Computed values

compound; space group; system; theory; remark; surface energy [J/m²]
MnFe; P-6m2; (11-20) surface, 7.3 Å film; MEAM (force field); -; 1.9
Ga5P3Sb2(010) surface; Imm2; 10.1 Å film; MS-B86bl; doubtful: it includes the strain energy of another functional's geometry; 0.5
GaAl4P2Sb3(010) surface; Cm; 6.2 Å film; rev-vdW-DF2; doubtful: it includes the strain energy of another functional's geometry; 0.8
Y6N5F(010) surface; C2/m; 5.2 Å film; r2SCAN+SOC; -; 3.0
Bi2InS4I(010) surface; C2/m; 9.8 Å film; MACE-MPA-0 (machine-learned potential); -; 0.3
CaLaPd4Ge2(11-20) surface; P-6m2; 6.5 Å film; DFT (r2SCAN); -; 1.1
HgZnSeTe; Pmn21; (100) surface, 8.5 Å film; DFT (LDA); -; 0.3
Hf2CSn; R3m; (11-20) surface, 9.9 Å film; DFT-PBEsol; -; 2.3
YAu2Al2(100) surface; I4/mmm; 6.1 Å film; TM; doubtful: it includes the strain energy of another functional's geometry; 1.6
PdWP2(10-10) surface; P63/mmc; 11.8 Å film; hybrid DFT (HSE06); doubtful: it includes the strain energy of another functional's geometry; 1.5
Al2PAs; R-3m; (11-20) surface, 5.4 Å film; PET-OMAD-S (machine-learned potential); -; 1.0
ScAu5(10-10) surface; P-62m; 8.6 Å film; hybrid DFT (HSE06); doubtful: it includes the strain energy of another functional's geometry; 1.0
CaMgSi2P4; I-4; (100) surface, 6.3 Å film; DFT (r2SCAN); doubtful: it includes the strain energy of another functional's geometry; 0.9
Ti4BiN2S(11-20) surface; P-6m2; 6.4 Å film; HSE12; doubtful: it includes the strain energy of another functional's geometry; 1.4
orthorhombic KCNS(010) surface; -; 16.4 Å film; DFT-PBEsol; -; 0.2
TiNi5; Cmmm; (010) surface, 15.8 Å film; DFT (LDA); doubtful: it includes the strain energy of another functional's geometry; 3.0
Pt7Cu4; P-1; (010) surface, 4.6 Å film; MEAM (force field); -; 1.9
ZrTi3Nb3(001) surface; P21/m; 14.6 Å film; hybrid DFT (HSE06); doubtful: it includes the strain energy of another functional's geometry; 2.2
YScZnIn(110) surface; F-43m; 5.0 Å film; HSE12s; doubtful: it includes the strain energy of another functional's geometry; 1.1
PtAu4(101) surface; I4/m; 3.4 Å film; AM05; doubtful: it includes the strain energy of another functional's geometry; 1.7
Ta2Ru3IrAl2(110) surface; P4mm; 8.7 Å film; DFT-PBEsol; -; 2.3
ZnAl(100) surface; P4/nmm; 12.7 Å film; optB88-vdW; doubtful: it includes the strain energy of another functional's geometry; 0.8
V2MoAu(001) surface; P4/nmm; 12.3 Å film; r2SCAN+SOC; doubtful: it includes the strain energy of another functional's geometry; 1.4
AgCrTe2(11-20) surface; R-3m; 3.9 Å film; MACE-MPA-0 (machine-learned potential); -; 0.3